Simulation summary

formula & symmetry & system & theory & remark & result \\
\hline
PtS₂ monolayer on a polar α-In₂Se₃ monolayer & - & 2×2 on √3×√3 cells, rotated by 30°, the polar layer strained to fit, the polar layer's dipole towards PtS2, which lies on its fourfold side & optB86b-vdW & not checked against measurements & energy per unit area required to separate the layers 16.47 meV/Å²; spacing of the atomic planes bounding the van der Waals gap 3.270 Å; electrostatic potential offset of the upper vacuum from the lower vacuum 1.031 V \\
monoclinic (P21/c) HfO2 with Si on 12.5% of the cation sites, with the dopants clustered on neighbouring sites & - & stress-free, Hf28Si4O64 cell & r2SCAN & not checked against measurements; the monoclinic phase is strongly distorted & smallest of the three pseudocubic lattice parameters 5.023 Å; median of the three pseudocubic lattice parameters 5.069 Å; largest pseudocubic lattice parameter 5.338 Å \\
Al-substituted 4H-SiC (P63mc, 2.08% of Si atoms replaced, dopant density 1.0×10²¹ cm⁻³) & - & periodic array of neutral dopants, site beside 4 C (hexagonal), at the undoped r2SCAN lattice, site symmetry 3m & r2SCAN & not checked against measurements; another form is close in energy, and other methods may prefer it & Δ(E_VBM − EF) on switching on spin-orbit coupling for the pristine host in the rigid-band approximation (RBA) at the same p-type carrier density 0.004 eV \\
formation of [Ni(C₆H₄NO₂)(H₂O)₄]⁺ from [Ni(H₂O)₆]²⁺ and C₆H₄NO₂⁻ with release of 2 H₂O in aqueous solution & - & ligand, in any protonation state: picolinate & r²SCAN-D4/SMD//B3LYP-D4 with no outer waters & the same calculation in ωB97M-V/SMD missed its lab check; the method's mean absolute error on like measurements is 8.8 log units & log₁₀ K_bind (25 °C) 14.5 \\
solid C2H10BN (SMILES [BH3-][NH+](C)C) & - & molecular crystal, space group P21/c, 4 formula units per primitive cell & r²SCAN+rVV10//rev-vdW-DF2 & the same calculation in rev-vdW-DF2 missed its lab check on differences between like compounds; melting and decomposition are ignored & log₁₀[p_vap(25 °C)/Pa] 0.6; log₁₀[p_vap(75 °C)/Pa] 2.5; log₁₀[p_vap(125 °C)/Pa] 3.9; subl. temp. (VP = 1 mmHg) 338 K \\
low-density non-crystalline InGaZnO₄ (mass density 5.24 g/cm³) & - & O atom (bonded to 2 Ga and 1 Zn; 3.56 Å from the defect) at an O vacancy (charge +2; the missing O was bonded to 2 In, 1 Ga and 1 Zn; nearest metals Zn at 1.9 Å, Ga at 2.0 Å, In at 2.3 Å, In at 3.1 Å and In at 3.6 Å) & HSE06 on r²SCAN geometries & such values missed their lab check; a learned potential made the glass; includes a lasting rearrangement of the glass & NQCC C_Q for ¹⁷O 5.32 MHz \\
HfO₂:Dy (Pca2₁, 12.5% cation-site substitution, 3.12% of O sites vacant for charge balance) & - & stress-free, one quasi-random Hf28Dy4O62 cell & r²SCAN+rVV10 & - & Born effective charge Z* of Dy (average) 3.95 e; Born effective charge Z* of Hf (average) 5.14 e; Born effective charge Z* of O (average) -2.58 e \\
ruthenium aluminide (RuAl) & Pm3̄m, cubic & S diffusing interstitially, at the highest saddle for diffusion in three dimensions, S next to 4 Ru and 3 Al, host Ru displaced off the lattice sites & r2SCAN & rough, from a coarse k-mesh & defect relaxation volume 21.7 Å³ \\
missing O atom near the interface of a SiO₂ film on GaN(11̄00) & - & 5.4 Å into the amorphous SiO2 from interface 2, at a site bonded to 2 Si & HSE06 & one site in one model; shallow levels aren't counted & equilibrium trap charge state with the Fermi level at Ev of GaN 2 e; stable charge state for the Fermi level at the GaN conduction band minimum 0.00 e \\
silicon (Si) & P6₃/mmc, hexagonal & shear displacement of 1/3[1̄1̄23] across the (112̄2) slip plane, between atomic planes 1.23 Å apart & HSE06 on r²SCAN geometries & not checked against measurements; the cell has little or no gap & unstable stacking-fault energy, relaxed only along the normal 2597 mJ/m² \\
gaseous B(NMe3) & - & name: (trimethylamine)boron & binary-encounter-Bethe (BEB) theory on Hartree-Fock orbitals with an ωB97M-V threshold & not checked against measurements & maximum of the total ionization cross section σ_ion(E) for electron collisions 13.4 Å²; electron energy at the peak of the ionisation cross section 68 eV \\
o-hafnium oxide & Pca2₁, orthorhombic & interstitial W atom (Wᵢ) & DD-RSH-CAM & a lower state may be missing; spin-orbit coupling matters here, and is left out; less sure for a partly filled d or f shell; this method missed its lab check & (+4/+5) charge transition level above the VBM 2.66 eV; (+4/+5) charge transition level below the CBM 4.44 eV; (+3/+4) charge transition level above the VBM 3.25 eV; (+3/+4) charge transition level below the CBM 3.85 eV; (+2/+3) charge transition level above the VBM 3.69 eV; (+2/+3) charge transition level below the CBM 3.41 eV \\
NiCuSb2 & P-3m1 & r2SCAN structure & HSE06 + Boltzmann transport with a constant mean free path & the same calculation in r2SCAN missed its lab check; the mean Hall coefficient's sign depends on the scattering that is assumed & weak-field ordinary Hall coefficient at 295 K with the magnetic field along the a axis 1.20 ×10⁻¹⁰ m³/C; 295 K low-field ordinary Hall coefficient (B along c, electrons negative, holes positive) 1.53 ×10⁻¹⁰ m³/C; ordinary Hall effect (OHE) coefficient averaged over orientations at 295 K (weak field, negative for electrons) 1.31 ×10⁻¹⁰ m³/C \\
tetragonal P4mm PbTiO₃(001) slab between two Co-terminated CoAl(001) contacts held at the same potential & - & 17 cation planes thick, ending in TiO2, CsCl-type CoAl strained to fit the film, abrupt single-domain model & RPBE on r²SCAN+rVV10 geometries & the same calculation in r2SCAN+rVV10 missed its lab check; carriers spilled into the film in r2SCAN+rVV10, so barriers and fields reflect a pinned band edge, not the interface; includes any change in the interface's bonding & electron barrier change ΔΦn upon polarization switching (away from the electrode minus toward it) 1.04 eV \\
the reaction CCHCH2CHCCH2CH2CO* + O* → CCHCH2CHCCHCH2CO* + OH* on Ir(111) & - & - & harmonic transition-state theory on r²SCAN+rVV10//rev-vdW-DF2 & the same calculation in rev-vdW-DF2 missed its lab check on barriers & log10 of the forward rate coefficient in s⁻¹ per surface site at 200 °C, for unit coverages of the reactants 0.3; log10 of the forward rate coefficient in s⁻¹ per surface site at 300 °C, for unit coverages of the reactants 2.6; log10 of the forward rate coefficient in s⁻¹ per surface site at 400 °C, for unit coverages of the reactants 4.2; common logarithm of the rate constant of the back reaction in s⁻¹ per site, at 300 °C and unit coverages 3.2 \\
single H atom inserted into amorphous Pd₈₀Si₂₀ & - & in one cell, at the most stable site, with nearby atoms Pd 1.75, Pd 1.90, Pd 2.04, Pd 2.19, Pd 2.23 Å away & r2SCAN & a learned potential made the glass & lowest of the three H vibrational frequencies with host atoms fixed 337 cm^-1; frequency of the second-lowest of the three hydrogen vibrational modes with the host held fixed 600 cm^-1; hydrogen vibrational wavenumber in the fixed host (highest of three modes) 936 cm^-1 \\